Relaxed structures from a DFT study of N on O's site near the interface of amorphous HfO2 on amorphous InGa3Zn2O8

They can include metastable forms and reference structures, such as a clean host or a free molecule. Learned potentials proposed many of the starting structures, and made any amorphous part.

A periodic cell (Ga60Hf80In20NO319Zn40, charge +5), relaxed in HSE06:
520
Lattice="11 11 0 -11 11 0 0 0 25.96" pbc="T T T"
Ga 0.877 4.884 0.166
Ga 0.85 15.905 0.174
O 0.607 1.332 0.357
Ga -9.208 9.366 0.546
O 0.605 12.423 0.473
Ga 1.813 9.381 0.576
O -6.709 11.008 0.638
O 4.526 5.761 0.727
O 4.372 10.937 0.651
O 4.497 16.756 0.75
O 0.569 19.025 0.795
O -0.714 5.874 0.919
O 0.482 8.125 0.858
O -7.563 8.484 0.896
O 3.441 8.457 0.915
Zn 4.819 12.842 0.96
Zn -6.246 12.916 0.959
In -1.314 13.43 1.046
O -0.748 16.858 0.963
In -1.27 2.462 1.084
O -3.248 9.95 1.308
O 7.691 9.975 1.321
O 1.818 5.531 1.666
O -3.834 5.854 1.712
Zn -3.708 11.838 1.715
Zn 7.295 11.85 1.742
O 1.813 16.578 1.654
O -3.791 16.856 1.706
Zn 7.099 7.947 1.774
Zn -3.917 7.986 1.759
In -1.197 9.803 1.846
In 9.756 9.844 1.865
O -10.014 10.365 1.937
O 1.03 10.384 1.959
Zn 5.702 15.559 2.033
Ga -6.488 9.784 2.053
Ga 4.499 9.765 2.12
Ga -9.628 12.298 2.102
O -7.88 13.028 2.132
O 3.183 12.961 2.101
O 6.23 13.61 2.148
Zn -5.316 15.602 2.065
Ga 1.402 12.305 2.19
O -4.819 13.637 2.157
Ga 0.491 6.786 2.263
Zn 2.67 14.84 2.309
Ga 0.468 17.814 2.287
O -1.931 18.826 2.346
O 0.558 3.025 2.359
In 3.452 6.768 2.442
O -1.987 7.762 2.365
In 3.441 17.813 2.404
Ga -2.127 5.639 2.537
O -1.645 11.873 2.471
O 9.334 11.886 2.48
O -2.104 14.684 2.517
Ga -2.075 16.557 2.526
O -2.084 3.747 2.571
O 0.81 14.125 2.581
Zn 2.574 3.835 2.663
O -5.752 8.101 2.796
O 5.211 8.064 2.883
O -5.207 11.049 2.939
O 5.757 11.045 3.019
O 1.703 7.852 3.164
O 1.673 18.896 3.17
O 4.121 15.771 3.289
O 4.178 4.893 3.351
O -7.65 10.201 3.431
O -0.429 5.806 3.545
O 3.323 10.182 3.483
Zn -6.918 12.043 3.633
Zn -3.49 13.922 3.607
Zn 7.549 13.877 3.629
O -0.4 16.778 3.567
Ga -9.47 9.72 3.706
Ga 1.497 9.659 3.731
Zn 4.059 12.037 3.671
Ga 0.07 4.052 3.837
O -0.737 9.64 4.008
Ga 0.323 15.147 4.046
O 1.135 11.735 4.088
O -9.856 11.773 4.058
O -0.793 20.674 4.064
O -2.836 6.027 4.324
O -2.829 17.066 4.26
Ga -4.279 10.601 4.433
In -1.971 7.935 4.496
Ga 6.681 10.632 4.522
In -0.954 11.81 4.501
In 10.039 11.801 4.51
In -2.011 18.97 4.489
O 1.809 4.194 4.552
Ga -5.551 7.842 4.649
O 3.581 17.917 4.649
Ga 5.41 7.838 4.734
O -3.924 8.845 4.684
O 7.044 8.874 4.76
O 3.445 6.853 4.883
O 7.946 11.983 4.919
O -0.831 2.953 5.016
O -3.013 11.908 4.96
Ga 3.368 4.997 5.111
O -0.702 13.976 5.063
O 6.583 14.532 5.133
O 1.776 15.666 5.136
Ga 3.591 16.063 5.057
O 3.623 13.049 5.195
O -7.275 13.073 5.157
O -4.306 14.583 5.175
O 1.61 20.325 5.549
Ga -3.812 5.171 5.565
O 1.568 9.317 5.603
Ga -3.733 16.246 5.58
O -5.192 6.363 5.676
O 5.892 6.42 5.765
O -5.22 11.166 5.915
In -9.069 12.45 5.905
Ga 2.743 18.985 5.885
In 1.906 12.22 5.974
Ga 2.665 7.974 6.082
O 5.804 11.205 6.05
Zn -5.912 13.946 6.136
Zn 5.01 13.873 6.173
O -6.476 8.652 6.268
O 4.478 8.661 6.344
O -1.367 7.895 6.478
O -1.291 18.851 6.465
Zn -0.049 20.343 6.529
O -0.235 0.344 6.55
Zn -0.083 9.318 6.629
O -0.238 11.351 6.58
Ga -3.687 11.988 6.731
Ga 7.384 12.182 6.716
Ga -0.646 3.385 6.778
O 3.96 4.487 6.791
O 3.973 15.521 6.848
Ga -0.578 14.29 6.854
Ga -6.372 10.332 7.059
Zn 1.678 16.112 7.108
Ga 4.684 10.307 7.176
O -2.865 16.202 7.243
O 0.992 2.695 7.278
O -0.638 5.117 7.306
O -3.2 5.22 7.328
O -8.034 11.124 7.267
O 1.143 13.675 7.273
O 2.07 18.086 7.317
Zn -5.425 7.206 7.37
Zn 5.392 7.16 7.429
O 3.001 11.054 7.387
O -0.237 15.987 7.467
Ga -1.441 17.385 7.526
O -2.005 2.309 7.569
O 1.918 7.325 7.632
O 8.242 10.735 7.624
O -4.75 13.226 7.566
O 6.236 13.317 7.608
Ga -1.992 6.628 7.652
O -1.927 13.338 7.676
O -2.785 10.73 7.78
Ga 9.831 11.607 8.138
Zn 0.815 5.805 8.202
Ga -1.18 11.591 8.194
O -3.724 7.649 8.275
O 7.045 7.605 8.409
In -3.452 14.625 8.55
Ga 7.44 9.369 8.569
O 0.278 9.748 8.645
O -5.321 10.365 8.57
O 0.309 20.745 8.593
In -3.377 3.625 8.693
Ga 4.018 4.582 8.695
O 5.75 10.241 8.715
Ga -8.918 10.362 8.69
Ga 2.065 10.269 8.786
Ga 4.215 15.593 8.795
O -6.495 6.628 8.877
Ga -3.684 9.418 8.859
Zn 1.675 2.584 9.002
O 4.356 6.578 8.953
Zn 1.807 13.38 8.979
Ga 2.7 18.248 9.061
O -0.922 6.896 9.249
O -7.666 9.097 9.155
Zn -5.546 12.492 9.241
Zn 5.404 12.53 9.24
O -7.335 13.776 9.157
O 3.767 13.781 9.208
O -5.166 15.571 9.235
O 3.379 9.106 9.292
O 2.397 16.262 9.262
O -1.016 18.006 9.29
Ga 2.688 7.328 9.376
O 2.21 5.342 9.532
O 5.954 15.614 9.643
O -9.121 11.684 9.919
In 6.267 6.449 10.034
Ga -0.398 8.642 10.025
O 8.767 9.281 9.985
O 1.954 11.626 9.986
O -1.124 11.911 10.013
O 9.8 11.887 9.986
Ga -0.253 19.637 9.977
O -2.216 9.339 10.133
O 7.087 13.1 10.108
O -3.82 13.198 10.111
In -4.774 6.657 10.195
O 1.396 18.666 10.392
O -2.219 4.17 10.495
Ga -6.453 9.749 10.502
Ga 4.629 9.821 10.518
O -2.833 16.045 10.479
O 1.297 7.801 10.575
O -4.807 8.827 10.588
Ga -1.235 16.833 10.628
O 0.994 3.064 10.735
Ga -1.536 5.883 10.737
O 1.061 13.962 10.707
O -6.253 11.551 10.776
O 4.772 11.61 10.808
O 6.095 8.591 10.935
Ga 1.778 15.663 10.899
Ga -2.705 11.997 10.979
Ga 8.262 12.07 11.004
Zn 0.439 11.301 11.086
Zn -10.594 11.397 11.063
O -2.965 6.873 11.211
In -7.748 12.903 11.166
Ga 1.755 4.712 11.335
In 3.263 12.957 11.268
Ga 7.695 9.211 11.431
Zn -3.579 14.589 11.632
Zn 7.148 14.57 11.583
O 3.366 15.064 11.631
O 0.121 16.209 11.612
O 3.443 3.945 11.668
O -0.051 5.341 11.688
Ga -3.201 8.894 11.677
O -0.029 9.48 11.826
O 0.129 20.392 11.799
O 5.414 6.29 11.89
O -5.862 6.577 11.996
O -7.515 9.169 11.98
In -0.754 3.151 12.07
O 3.81 9.175 12.079
O -3.468 10.813 12.18
O 7.563 10.803 12.204
Ga 1.863 19.225 12.157
In -0.457 13.914 12.348
O -2.405 13.197 12.372
N -1.63 18.249 12.421
Ga 1.177 8.014 12.481
O 8.318 13.154 12.518
Ga 4.702 4.8 12.59
Ga 4.566 15.977 12.588
O -0.054 1.21 12.742
Zn 5.137 7.967 12.748
O -2.692 18.874 12.68
O 2.155 6.318 12.854
O -8.194 11.96 12.942
O 0.163 12.009 12.852
O 2.102 17.46 12.911
O 2.895 12.058 13.026
O -4.826 14.786 12.994
O 5.991 14.892 13.006
O 1.202 3.673 13.294
O -0.363 7.394 13.443
Zn -4.997 7.522 13.395
O -3.314 8.326 13.397
O -0.941 18.06 13.397
Zn -0.709 10.335 13.464
O 1.284 14.473 13.516
Zn -0.535 21.384 13.455
Zn -7.632 10.2 13.604
Zn 3.31 10.21 13.551
O -1.353 4.235 13.804
O -1.256 15.312 13.761
Hf 0.241 5.499 13.87
Hf 0.604 16.274 13.873
Hf 1.49 1.893 14.104
Hf -3.777 11.757 14.105
Hf 7.359 11.928 14.117
O 2.053 8.585 14.152
O 1.953 19.619 14.156
O 4.381 5.151 14.426
O 4.292 16.288 14.425
Hf 1.583 12.537 14.453
Zn -1.974 7.525 14.592
O 8.914 10.772 14.608
Hf 3.16 6.833 14.72
O 4.963 7.918 14.685
O -2.2 10.654 14.663
O -5.448 12.962 14.786
Hf 3.182 18.017 14.762
O -6.044 7.999 14.895
O 5.638 12.95 14.928
O -10.459 10.887 15.058
Hf -5.11 14.945 15.066
Hf 5.636 14.961 15.143
O 6.132 10.536 15.153
O 0.404 10.795 15.199
Zn -2.309 17.58 15.17
O -4.922 10.582 15.262
O -2.809 13.108 15.342
O 1.653 5.595 15.369
O 2.987 10.876 15.384
O -0.193 13.242 15.399
O 8.378 13.166 15.364
O -3.51 16.086 15.432
O 1.821 16.641 15.428
O -7.701 10.491 15.492
O -8.12 13.316 15.548
O -3.746 5.005 15.573
O -0.923 5.934 15.622
O -0.648 16.753 15.628
O 0.233 2.309 15.678
O 2.715 13.604 15.7
Hf -1.892 4.097 15.82
Hf -1.576 14.796 15.782
O 8.055 8.067 16.027
Hf -1.285 11.754 16.112
Hf 9.887 11.887 16.073
O -3.04 7.894 16.167
Hf 1.514 9.403 16.203
Hf -6.495 11.925 16.196
Hf 1.513 20.48 16.178
Hf 6.154 8.764 16.297
Hf 4.708 11.655 16.292
Hf -4.842 8.865 16.467
O 2.695 7.639 16.575
O 2.682 18.715 16.638
O -0.034 8.09 16.735
O -0.017 19.081 16.727
O -5.431 14.974 17.047
O -0.065 4.133 17.098
Hf 0.662 6.166 17.089
O 0.177 14.978 17.127
O 5.36 14.969 17.127
Hf 0.805 17.239 17.132
Hf 1.763 2.992 17.154
O 4.733 9.761 17.353
O -5.545 7.201 17.535
O 5.542 7.162 17.462
O 10.089 10.409 17.458
Hf 2.023 14.098 17.457
O -0.917 10.357 17.553
O -5.066 12.203 17.622
O -2.422 15.321 17.573
O -2.584 4.316 17.718
O 6.058 12.153 17.702
Hf -4.188 5.621 17.847
Hf -1.9 8.479 17.795
Hf -1.887 19.558 17.787
O -1.495 1.872 17.857
O -3.529 9.708 17.897
O -6.091 9.75 17.879
O 2.194 10.012 17.916
O -8.834 10.15 17.88
O -7.508 12.934 17.92
O -1.476 12.857 17.864
Hf -4.101 16.556 17.857
O 2.168 4.834 17.996
O 7.352 9.623 17.954
O 3.603 12.784 17.964
O 2.338 15.986 18.101
Hf 3.668 8.081 18.41
O 1.013 1.724 18.507
Hf -7.32 8.126 18.474
O 1.097 12.659 18.555
O -2.722 17.856 18.619
O -2.808 6.853 18.72
Hf -5.707 13.832 18.816
Hf -0.969 3.673 18.925
O -0.249 5.79 18.925
Hf 5.341 13.813 18.869
Hf -0.906 14.655 18.904
O -0.198 16.76 18.889
O 1.691 7.539 19.026
O 1.672 18.561 19.017
Hf -4.538 10.988 19.245
Hf -0.823 11.459 19.247
Hf 10.19 11.487 19.203
Hf -8.289 11.506 19.346
Hf 6.596 11.033 19.365
Hf 2.747 11.432 19.372
O -4.855 15.743 19.456
O 6.104 15.761 19.482
O 3.869 6.424 19.612
O -0.892 8.393 19.579
O -0.851 19.455 19.55
O -4.052 13.101 19.794
O 3.872 17.549 19.761
Hf 1.796 5.628 19.92
O 7.016 13.112 19.851
O 3.581 9.438 19.986
O 4.735 11.946 20.047
O -6.338 11.959 19.993
Hf 1.811 16.692 19.99
O -7.717 9.472 20.099
O -2.567 10.825 20.099
O 8.505 10.808 20.122
O 0.847 10.72 20.184
O -10.174 10.808 20.19
O 0.83 14.884 20.244
O -2.152 15.542 20.19
O 0.748 3.902 20.287
O -2.149 4.539 20.283
O -1.084 2.097 20.442
O 4.213 14.448 20.449
O -6.775 14.465 20.438
Hf -1.509 17.508 20.425
Hf -1.555 6.499 20.482
O -1.049 13.112 20.46
Hf 0.875 8.733 20.556
Hf 0.966 19.808 20.565
O -4.829 9.779 20.922
O 6.273 9.822 21.019
O 2.396 12.593 21.127
O -8.615 12.65 21.108
Hf 4.744 5.345 21.189
Hf 4.755 16.347 21.224
O 0.406 6.769 21.306
O -2.93 7.71 21.347
Hf -3.389 14.3 21.289
O 0.422 17.8 21.282
O -2.892 18.697 21.309
Hf 7.611 14.319 21.353
Hf 0.582 2.315 21.546
Hf 0.618 13.344 21.566
O 2.688 5.627 21.731
Hf 8.222 9.631 21.849
Hf -2.88 9.662 21.805
O 2.673 16.599 21.794
Hf -6.606 9.064 21.874
Hf 4.459 9.074 21.861
O -0.713 9.467 21.945
O -4.367 4.944 22.034
O 5.344 7.209 21.99
O 2.346 8.455 22.045
Hf -6.777 13.034 22.01
Hf 4.233 13.024 22.032
O -4.363 15.922 21.992
O -0.635 20.485 21.97
O -5.689 7.204 22.059
O 2.307 19.442 22.145
O -1.846 16.686 22.407
O -1.881 5.724 22.493
O -6.762 10.982 22.516
O 4.238 10.982 22.534
O -4.761 13.17 22.488
O 6.24 13.184 22.53
O -2.301 13.86 22.929
O -6.756 14.994 22.895
O 4.246 14.987 22.92
Hf -3.724 17.681 22.929
O -2.278 2.83 22.952
Hf -3.758 6.726 22.978
O 0.489 3.502 23.13
Hf 1.685 6.812 23.075
Hf 1.646 17.786 23.111
O 0.467 0.964 23.228
O 0.514 14.51 23.159
O 0.448 11.973 23.259
O 7.304 8.698 23.508
O -3.803 8.761 23.478
O -2.308 10.794 23.472
O 8.746 10.761 23.523
Hf -0.322 10.184 23.746
Hf -0.261 21.179 23.798
Hf -1.313 4.395 23.875
Hf -1.357 15.42 23.893
O 0.419 8.259 23.978
O -6.738 8.939 24.012
O 4.298 8.937 24.015
O -7.823 12.731 24.018
O 3.181 12.741 24.048
O 0.344 19.214 23.992
O 3.139 6.383 24.398
Hf -3.899 13.208 24.392
Hf 7.118 13.231 24.432
O 3.109 17.364 24.429
O 0.337 5.826 24.484
O -5.202 5.98 24.5
O 5.819 5.982 24.462
Hf -7.068 10.88 24.55
O 0.315 16.814 24.519
Hf 3.944 10.871 24.567
Hf 1.281 2.212 24.673
O -2.518 6.665 24.748
O -4.924 11.33 24.67
O 6.106 11.333 24.672
Hf 1.283 13.198 24.717
O -2.459 17.47 24.681
Hf 4.156 4.507 24.777
Hf 4.151 15.5 24.8
O -9.098 10.308 24.95
O 1.939 10.373 25.011
O -2.939 3.962 25.061
Hf -3.481 9.985 25.141
O -2.946 14.893 25.098
Hf 7.525 9.979 25.158
Hf -0.773 7.389 25.373
Hf -6.359 7.483 25.354
Hf 4.666 7.475 25.366
O -5.568 14.025 25.388
O 5.442 14.033 25.424
Hf -0.814 18.382 25.41
O -0.307 3.523 25.533
O 2.343 3.853 25.467
O -1.376 9.438 25.468
O -0.318 14.525 25.544
O -1.374 20.42 25.544
O 2.347 14.835 25.562
Zn -3.75 5.522 25.806
Zn -3.78 16.471 25.802
O -2.808 12.266 25.883
O 8.217 12.314 25.905
O -4.726 8.44 25.954
O 6.337 8.377 25.954
